First-principles data

Formula  Symmetry  Case  Theory  Iridium vacancy energy E_vac with the random-phase approximation (RPA) correction [eV]
RuIr₂  #164  neutral missing Ir atom  r2SCAN with the RPA's correction  2.52